DFT results

[r²SCAN] V10Mo [C2/m]: N_3d(EF) of V in states/(eV·V atom) = 1.16, N_4d(EF) of Mo in states/(eV·Mo atom) = 0.46
[r²SCAN] Cs4UO2(CO3)3 [C2/c]: volume per atom = 19.0 Å^3/atom
[r²SCAN] weberite Na2CuInF7: volume per atom = 12.9 Å^3/atom
[r²SCAN] K5BaH7 [Cmcm]: dNN(K–H) = 2.60 Å, dNN(Ba–H) = 2.61 Å
[r2SCAN+rVV10] Na3Tl3CaBr8 [R-3m]: electron effective mass in the ab plane = 0.63 m₀, electron effective mass along the c axis = 0.49 m₀
[r²SCAN] YPtGa5 [P4/mmm]: Y 4d orbital occupancy per atom = 2.4, normalized first moment of the occupied Y 4d projected density of states about EF = -3.22 eV, Pt 5d orbital occupancy per atom = 8.9, normalized first moment of the occupied Pt 5d projected density of states about EF = -4.68 eV, Ga 4s orbital occupancy per atom = 1.1, normalized first moment of the occupied Ga 4s projected density of states about EF = -6.73 eV
[r²SCAN] Cr12Al17 [I-43m]: mean atoms-in-molecules (AIM) charge on Cr = -0.50 e, mean atoms-in-molecules (AIM) charge on Al = 0.35 e
[r²SCAN] CsCa(N3)3·H2O [P-1]: H 1s orbital occupancy per atom = 0.4, occupied H 1s band center relative to the valence band maximum = -7.74 eV
[r2SCAN+rVV10] Ba2SnP2 [P21/c]: me* (DOS) = 1.7 m₀, NC (300 K) = 5.4e+19 per cm³, splitting between the lowest and second-lowest conduction bands = 0.07 eV, hole effective mass = 0.90 m₀, density of states effective mass of holes = 1.2 m₀, NV (300 K) = 3.5e+19 per cm³
[r²SCAN] Mn2Al [I4/mmm]: elastic constant C11 = 178 GPa, elastic constant C12 = 29.4 GPa, elastic constant C13 = 60.0 GPa, elastic constant C33 = 127 GPa, elastic constant C44 = 107 GPa, elastic constant C66 = 86.3 GPa
[r²SCAN] Na4Lu(CO3)3F [Cc]: effective electron mass along a* = 0.69 m₀, electron mass parallel to the b-axis = 0.75 m₀, electron effective mass along the c axis = 0.77 m₀
[r²SCAN] HfCu4Ag [F-43m]: average atomic basin volume of hafnium from Bader analysis = 13.7 Å^3, average atomic basin volume of copper from Bader analysis = 12.7 Å^3, average atomic basin volume of silver from Bader analysis = 17.6 Å^3
[r²SCAN] MnCoP2 [P21/m]: volume per atom = 11.7 Å^3/atom
[r²SCAN] CaLaAgAu [F-43m]: mean atoms-in-molecules (AIM) charge on Ca = 1.36 e, mean atoms-in-molecules (AIM) charge on La = 1.42 e, mean atoms-in-molecules (AIM) charge on Ag = -1.14 e, mean atoms-in-molecules (AIM) charge on Au = -1.63 e
[r2SCAN shifted to the HSE06 gap] AlCmO3 [R-3c]: direct absorption edge (α = 1 μm⁻¹) = 6.13 eV, theoretical energy difference ΔE (absorption onset minus band gap) = 0.07 eV, direct absorption edge (α = 10 μm⁻¹) = 6.18 eV, coefficient of direct absorption for 589 nm light = 0.00 per μm, theoretical maximum power conversion efficiency of a 0.5 μm thick solar cell from direct absorption = 0.0 %
[r2SCAN+U] K4Cr2O7 [C2]: K 3p orbital occupancy per atom = 6.0, occupied K 3p band center relative to the valence band maximum = -13.64 eV, Cr 3d orbital occupancy per atom = 4.0, occupied Cr 3d band center relative to the valence band maximum = -4.89 eV, O 2p orbital occupancy per atom = 4.9, occupied O 2p band center relative to the valence band maximum = -3.89 eV
[r²SCAN] Mg5MnPt6 [Immm]: elastic constant C11 = 223 GPa, elastic constant C12 = 120 GPa, elastic constant C13 = 96.9 GPa, elastic constant C22 = 176 GPa, elastic constant C23 = 119 GPa, elastic constant C33 = 223 GPa
[r2SCAN+U shifted to the HSE06 gap] Rb3U3Ge2O13 [P-62c]: static refractive index n(0) = 1.86, ε∞ = 3.47, 589 nm refractive index = 1.90, long-wavelength birefringence = 0.054, birefringence at 589 nm = 0.060, Abbe coefficient = 33
[r2SCAN+rVV10] Ba4AgBi8 [Pmm2]: volume per atom = 35.2 Å^3/atom
[r²SCAN] RbTc2F11 [Ibam]: magnitude of CQ(Tc) = 27.3 MHz, highest zero-field quadrupole resonance frequency of the Tc nuclei = 4.56 MHz
[r²SCAN] ordered Mg3In0.75Ga0.25 [P4/mmm]: K0 = 45 GPa
[r²SCAN] Hf2N [R-3m]: N_5d(EF) of Hf in states/(eV·Hf atom) = 0.57, N_2p(EF) of N in states/(eV·N atom) = 0.10
[r2SCAN+rVV10] PtSnF6 [C2/m]: electron effective mass parallel to the layers = 1.6 m₀, me* (DOS) = 5.2 m₀, NC (300 K) = 3e+20 per cm³, splitting between the lowest and second-lowest conduction bands = 2.52 eV, hole effective mass = 12 m₀, in-plane hole mass = 19 m₀
[r2SCAN+rVV10] NaLiB2N2H10 [P-1]: valence-band separation Ev1 − Ev2 = 0.01 eV
[r2SCAN+rVV10] CsHS3 [P21]: me* (DOS) = 1.1 m₀, NC (300 K) = 3e+19 per cm³, splitting between the lowest and second-lowest conduction bands = 0.71 eV, hole effective mass = 3.2 m₀, density of states effective mass of holes = 6.2 m₀, NV (300 K) = 3.9e+20 per cm³
[r²SCAN] Pd6Cu5Se [Immm]: dNN(Pd–Cu) = 2.51 Å, dNN(Pd–Se) = 2.57 Å
[r2SCAN shifted to the HSE06 gap] AgAsO3 [C2/c]: static refractive index n(0) = 1.91, ε∞ = 3.66, 589 nm refractive index = 1.97, long-wavelength birefringence = 0.100, birefringence at 589 nm = 0.112, direct absorption edge (α = 1 μm⁻¹) = 2.89 eV
[r2SCAN with spin–orbit coupling] Li2LaAcF8 [I-4]: SOC-induced valence-band spin splitting = 73 meV, spin splitting ΔCB = 21 meV
[r2SCAN+rVV10] C18H16 [P21/c]: hole eff. mass (b direction) = 5.0 m₀, effective hole mass along a direction tilted 29° from the normal to the a–b plane = 6.3 m₀, hole mass 6° off [10−1] = 20 m₀
[r²SCAN] La5Sn13 [Immm]: average atomic basin volume of lanthanum from Bader analysis = 24.1 Å^3, average atomic basin volume of tin from Bader analysis = 31.4 Å^3
[r2SCAN+rVV10] CsYIn2Cl6 [R3]: Cl 3p orbital occupancy per atom = 5.5, occupied Cl 3p band center relative to the valence band maximum = -2.43 eV
[r2SCAN+rVV10] Cs2Ag2PdBr6 [C2/m]: electric field gradient Vzz at Cs = -4.02 ×10²¹ V/m², Cs quadrupolar asymmetry parameter ηQ = 0.98, magnitude of CQ(Cs) = 0.334 MHz, highest zero-field quadrupole resonance frequency of the Cs nuclei = 0.064 MHz, electric field gradient Vzz at Ag = 13.3 ×10²¹ V/m², Ag quadrupolar asymmetry parameter ηQ = 0.60